First-principles data

Calculations on monoclinic InAlO3 (indium aluminum oxide) (space group No. 8) with SevenNet-l3i5 (machine-learned potential) yield a bulk elastic modulus of 158 GPa.
With PET-OMat-S (machine-learned potential), we obtain for orthorhombic Zr-Co-Ag compound Zr2CoAg (space group No. 38) a bulk elastic modulus of 110 GPa.
Calculations on GaAl2As3 (space group P3m1) with PBEsol yield a bulk elastic modulus of 71 GPa.
With MACE-MPA-0 (machine-learned potential), we obtain for FeMnCuNi (space group Pmmm) (remark: not the ground state) a bulk elastic modulus of 151 GPa.